WCoNi6 (#69)
functional: EAM (force field)
remark: without LO-TO splitting
highest optical phonon frequency at Γ: 313 cm-1